orthorhombic Ta4Nb3WIr2 [Amm2] was studied in r²SCAN+rVV10+SOC (remark: doubtful: it includes the strain energy of another functional's geometry), where its energy of mixing from Ta2W2Ir and Ta2Nb2Ir in the I4/mmm structure equals -16.88 meV/atom.